First-principles data

BaPt3(11-20) surface (space group R-3m), 9.1 Å slab by HSEsol+SOC -> work function Φ 3.8 eV
MoRhCo2(11-20) surface (space group P3m1), 8.0 Å slab by HSE -> work function Φ 4.1 eV
TaMnCo2 (space group Fm-3m), (110) surface, 4.2 Å film by GGA-PBEsol -> work function Φ 4.6 eV
TaCu2Zn3 (space group P4/mmm), (110) surface, 4.0 Å film by HSE -> work function Φ 4.3 eV